Calculated properties

[PBE+D3(BJ)] monoclinic W3MoTe8 (Pm, #6): average distance from W to its 8 nearest neighbors = 2.782 angstrom